DFT results

r2SCAN meta-GGA predicts that a (202̄1)-oriented surface of lanthanum cobalt silicide LaCo₆Si₄ (space group P6̄m2, No. 187) (terminated by CoSi over Co) has an E_vac − EF of 4.0 eV. r2SCAN with HSE06 band edges gives an O vacancy defect in Ga₂Si₂O₇ (space group P2₁/c, No. 14) (crystallographic site 4e, x/a = 0.3, y/b = 0.51, z/c = 0.15) (remark: further charges may be stable) a ZPL position for hole capture by a center of charge 0 of 3.00 eV, a reorganization energy for hole capture by the q = 0 defect of 2.30 eV, an average phonon energy for hole capture in charge state 0 of 37 meV, a lower-bound estimate of the Huang–Rhys parameter S for hole trapping in charge state 0 of 63.0 and a classical activation energy for non-radiative capture of a hole by the defect with charge 0 of 0.05 eV. r2SCAN with HSE06 band edges predicts that an O self-interstitial in Li₂GeO₃ (space group Cmc2₁, No. 36) (at the allowed chemical potentials that minimize its formation energy) has a formation energy with the Fermi level at midgap of 3.10 eV. r2SCAN+rVV10 gives NbOCl2 (space group C2) a layer thickness between outermost atomic planes of 3.90 Å, an interlayer d-spacing of the bulk of 6.21 Å and a min. interlayer contact length of 3.50 Å. r2SCAN meta-GGA predicts that a (001)-oriented surface of CsNS₂O₄F₂ (space group P2₁/c, No. 14) (terminated by F over O, from the bulk band edges) has an ionization potential (IP) of 8.0 eV. DD-RSH-CAM gives a Li antisite on the Be site in lithium beryllium nitride LiBeN (space group P2₁/c, No. 14) a (+/0) CTL above the VBM of 0.96 eV, a (+/0) CTL below the CBM of 4.00 eV, a (0/−) CTL above the VBM of 1.59 eV and a (0/−) CTL below the CBM of 3.37 eV. r2SCAN+rVV10 predicts that the (201) surface of GeVTe6 (space group C2/m) (ending in half a plane of Te over Te, Te, half a plane of Te and V, from the bulk band edges) has an ionization potential (IP) of 4.7 eV. r2SCAN meta-GGA predicts that a (001)-oriented surface of scandium zirconium nitride Sc₅Zr₄N₁₀ (space group C2/m, No. 12) (terminated by a half layer of N over ZrN) has an E_vac − EF of 3.5 eV.